Simulation summary

1. CCH2CH2CCCH2CHC adsorbed on Ir(211): rev-vdW-DF2 shortest C–Ir bond length between adsorbate and surface 1.90 Å, longest C–C bond in the adsorbed species 1.56 Å
2. AlN (#186), substitutional Sn on the N site at the (10-10) IDB*, charge state -1: DFT-r2SCAN Q_Bader(Sn), site nearest the fault plane -2.75 e, nearest-neighbour distance of Sn at the site closest to the fault plane 2.318 Å, Bader charge of Sn far from the fault -2.70 e, nearest-neighbor distance of Sn far from the fault 2.324 Å
3. a free-standing (100) film of 6 cation layers cut from β (C2/m) Ga2O3, indexed on a 12.2 × 3.0 × 5.8 Å cell, in-plane lattice relaxed, with areas as cut, bare: r2SCAN+rVV10 (remark: not checked against measurements) out-of-plane distance between metal-ion layers 1 and 2, numbered from each free surface and averaged over the two 2.990 Å, out-of-plane distance between metal-ion layers 2 and 3, numbered from each free surface and averaged over the two 2.984 Å, out-of-plane distance between metal-ion layers 3 and 4, numbered from each free surface and averaged over the two 2.993 Å
4. amorphous indium gallium zinc oxide with an atomic ratio of In:Ga:Zn = 3:1:2, In atom (bonded to 6 O; 3.98 Å from the defect) at an O vacancy (charge 0; the missing O was bonded to 1 In, 1 Ga and 2 Zn; nearest metals Ga at 1.7 Å, Zn at 1.8 Å, Zn at 1.9 Å, In at 2.6 Å and Ga at 3.3 Å): DFT-r2SCAN (remark: not checked against measurements; a learned potential made the glass; with the core hole its sign may differ) In 1s BE shift (initial state only) vs. mean In BE of the defect-free film -0.10 eV, initial-state In 1s core-level shift (CLS) from the same atom's binding energy in the pristine structure 0.04 eV
5. the reaction MoOBr3* → MoOBr2* + Br* on Mo/Si-terminated tetragonal MoSi2(110): rev-vdW-DF2 (remark: this method missed its lab check) reaction barrier measured from the adsorbed reactant 0.28 eV
6. cyclic fragment cyclo[CH(SiH3)CHCHCHCH] on the Si-terminated PtSi(011) slab (cell axes b < a < c): detailed balance with unit sticking on optB88-vdW//rev-vdW-DF2 (remark: the same calculation in rev-vdW-DF2 missed its lab check on binding energies) log10 of the thermal desorption rate constant k_des in s⁻¹ at 200 °C -2.4, log10 of the thermal desorption rate constant k_des in s⁻¹ at 300 °C 1.2, log10 of the thermal desorption rate constant k_des in s⁻¹ at 400 °C 3.7
7. SiBrCl* on Si-terminated C54-TiSi2(111): optB88-vdW//rev-vdW-DF2 (remark: the same calculation in rev-vdW-DF2 missed its lab check; some starts fell apart, so it may be short-lived) formation energy (gas-phase reference states: HCl, SiH4, HBr, H2) -2.21 eV
8. surface reaction PO_ads → O_ads + P_ads on the Si termination of IrSi(011) (cell parameters b < a < c): RPBE//rev-vdW-DF2 (remark: not checked against measurements) reaction energy E_rxn, non-interacting separate adsorbates 1.22 eV